{"compound": "layered hexagonal AlN constrained to remain unbuckled with Sc/(total cations) = 16.7% and the dopants filling entire cation rows along the c direction", "system": "no applied stress or strain, modeled with an Al₄₀Sc₈N₄₈ cell", "method": "r2SCAN", "lattice parameter a [Å]": 3.354, "unit-cell edge c [Å]": 4.250}
{"compound": "an isolated pair of neutral S and Pd atoms", "system": "lowest electronic state found, relative to the separate atoms", "method": "scalar-relativistic ωB97M-V", "remark": "not checked against measurements", "energy relative to the separated atoms at R = 0.25 Å [eV]": 7915.3, "energy relative to the separated atoms at R = 0.3 Å [eV]": 5249.7, "energy relative to the separated atoms at R = 0.35 Å [eV]": 3648.4, "energy relative to the separated atoms at R = 0.4 Å [eV]": 2549.5, "energy relative to the separated atoms at R = 0.45 Å [eV]": 1823.7, "energy relative to the separated atoms at R = 0.5 Å [eV]": 1339.9}
{"compound": "the gas-phase dissociation Ru(CO)3(PF3)⁺ → Ru(CO)3 + PF3⁺", "method": "ωB97M-V//ωB97X-D3(BJ)", "remark": "not checked against measurements", "fragmentation energy at 0 K [eV]": 5.83}
{"compound": "cubic-derived (Fm-3m) HfO₂ (111) film with 5 layers of metal ions and vacuum on both sides", "system": "at +3% biaxial strain, bare, held to its symmetry", "method": "one-shot HSE06 on r2SCAN+rVV10 orbitals and geometries", "remark": "this method missed its lab check; keeps its phase only while its symmetry is held; the k-mesh can miss a band edge", "ionization energy from the bulk VBM averaged over both surfaces [eV]": 7.64}
{"compound": "monoclinic ZnGaInO₄", "space_group": "P2/m", "system": "complex of Al replacing Ga and F at an interstitial site, Ga and Zn ordered in rows, charge +2, spin 3/2, about C1 symmetry, nucleus: O with 1 Ga at 1.91 Å and 2 Zn at 2.04 Å, 5.87 Å from the atom with the most spin", "method": "PBEsol on HSE06 geometries", "¹⁷O Fermi contact term [MHz]": -7.42, "¹⁷O dipolar hyperfine coupling T (A∥ = a_iso + 2T) [MHz]": -23.5, "oxygen-17 quadrupole coupling constant (QCC) [MHz]": -5.39, "N↑ − N↓ in the atom's Voronoi cell [electrons]": 0.456}
{"compound": "first intermediate in the aqueous cleavage of the Si-H bond of Si(OSiH3)3-H (a cluster model of silicon's native oxide) by HF2⁻", "system": "3 further explicit waters, etchant at 1 mol/L, associative path; at this point: adduct", "method": "ωB97M-V/SMD//B3LYP-D4", "WBI(Si–H_leaving)": 0.78, "partial charge on the central Si from IAO population analysis [e]": 1.60, "IAO partial charge of the leaving hydrogen atom [e]": -0.28, "Wiberg bond order of the new Si–F bond": 0.49}
{"compound": "tetragonal (P42/nmc) HfO2 with Y on 12.5% of the cation sites and Nb on 12.5% of the cation sites", "system": "stress-free, one quasi-random Hf24Y4Nb4O64 cell", "method": "PBEsol", "remark": "not checked against measurements; the tetragonal cell is distorted, and is tetragonal only on average", "direction-averaged optical permittivity": 5.26}
{"compound": "C15 CaAl₂", "system": "(110) single crystal, in-plane transport perpendicular to [1-10], fully diffuse surface scattering (p = 0)", "method": "r2SCAN + a Boltzmann size-effect model", "remark": "not checked against measurements; its bulk resistivity comes from a calculation that missed its lab check", "ρ_film (5 nm, 295 K) [uOhm cm]": 25.5, "ρ_film (10 nm, 295 K) [uOhm cm]": 17.5, "ρ_film (20 nm, 295 K) [uOhm cm]": 13.4}